zirconium titanate (ZrTiO4) [Pmmm, orthorhombic], ε_[010] = -1.2%, uniaxial; rigid-ion Morse (force field); elastic strain energy 2.432 meV/atom; uniaxial stress (tension positive) -5.608 GPa
RbH2I [Pmmn, orthorhombic]; r2SCAN+D3(BJ) (remark: doubtful: it relaxed to a cell whose proportions differ from the given one's by over 8%; without LO-TO splitting); maximum zone-center phonon frequency (no LO-TO splitting) 4330 1/cm
Mg3YTe4 [Cmmm, orthorhombic]; DFT (PBEsol); electronic DOS in a window of about ±0.2 eV centered on the Fermi energy 0.361 states/eV per atom; GH 21.75 GPa; E_VRH 56.85 GPa; Poisson's ratio (Voigt–Reuss–Hill average) 0.307; polycrystalline longitudinal sound velocity 3.877 km s⁻¹; isotropic aggregate VS 2.046 km s⁻¹
Pt2Ni3IrAl6 [Amm2, orthorhombic]; r2SCAN meta-GGA; ρ_calc 9.850 g/cc; mean nearest-neighbor separation 2.526 Å; a 2.933 Å; cell parameter along the b axis 5.821 Å; unit-cell parameter c 18.17 Å; average distance from the Ir site to its 14 nearest neighbors 2.734 Å
Ga4NbSe8 [C2/m, monoclinic]; PBEsol+DMFT; largest local d moment surviving at long times in the paramagnet 0.421 μB; largest instantaneous d-shell magnetic moment 1.720 μB; m*/m_band 1.276
Ag2Te2Se [C2/m, monoclinic]; HSE06 hybrid DFT (remark: doubtful: it includes the strain energy of another functional's geometry); formation energy 0.02 eV per atom
Ni2Pd8Ga [C2/m], spins ferromagnetic; OFR2; net magnetic moment μ 0.27 μB/atom
Y3PdAg2 [P4/mmm, tetragonal]; PET-OMat-S (machine-learned potential); volume per atom 23.3 Å³/atom
VCr [Imma, orthorhombic]; HSE06 hybrid DFT; calculated bandgap energy 0.00 eV
VNb5Sn2 [P-4m2, tetragonal], +1.6% biaxial strain in (100), no Poisson relaxation; PET-OMat-S (machine-learned potential); elastic strain energy 8.698 meV/atom; average in-plane normal stress (+ tensile, − compressive) 4.589 GPa
Al2TeSe2 [P1]; PET-OMat-S (machine-learned potential); bulk modulus K 24 GPa
WIn2OF5 [I4mm], at 3 GPa; r2SCAN meta-GGA; relative volume change -12.06 %
bismuth nickelate (BiNiO3) [R3c, rhombohedral], ε_[0001] = -1%, uniaxial; GAM; volume per atom 12.2 Å³/atom
MoW3Te8 [Cc]; HSE06+D3(BJ) (remark: doubtful: it includes the strain energy of another functional's geometry); formation energy -0.15 eV per atom
Pd8Ga2Bi [C2/m, monoclinic], using the Pd8Si2Bi cell parameters; r2SCAN meta-GGA; calculated bandgap energy 0.00 eV
IrSnS4 [P2/m, monoclinic]; rVV10; lowest optical phonon frequency at Γ (imaginary shown as negative) 82.92 1/cm
Sc2BiSb [P3m1, trigonal], ordered P3m1 structure with 25% unlike-atom pairs; r2SCAN meta-GGA; volume per atom 26.6 Å³/atom
Gd2CuO4 [I4/mmm]; PBEsol+SOC; net magnetic moment μ 1.98 μB/atom
VTi2S2Se4 [P3m1], on the lattice of TaTi2S2Se4; r2SCAN meta-GGA; net magnetic moment μ 0.12 μB/atom
sodium lanthanum titanate (NaLaTi2O6) [R3, rhombohedral]; SevenNet-0+D3(BJ) (machine-learned potential) (remark: doubtful: the cell is unstable against strain in DFT); C11 255.5 GPa; C12 133.9 GPa; C13 76.38 GPa; C33 198.2 GPa; C44 -38.57 GPa
Na2PbI4 [Imma], Imma order with 46% unlike pairs; PET-OMat-S (machine-learned potential); formation energy -1.10 eV per atom
RuAl3 [P6_3/mmc, hexagonal], -1% (11-20) biaxial strain; vdW-DF3-opt2; electronic DOS in a window of about ±0.2 eV centered on the Fermi energy 0.264 states/eV per atom
CoNiGa2 [P4mm]; MACE-MPA-0 (machine-learned potential); GH 53.75 GPa; E_VRH 145.3 GPa; highest phonon frequency at q = 0 for the cell used in the calculation 219.8 1/cm; relative energy taking the P4/mmm atomic ordering with 11% unlike-species pairs as zero 0.237 meV/atom; Poisson's ratio (Voigt–Reuss–Hill average) 0.352; polycrystalline longitudinal sound velocity 5.186 km s⁻¹
Cu2ZnSi2 [C2/m, monoclinic], +1% (001) biaxial strain; DFT (PBEsol); volume per atom 14.5 Å³/atom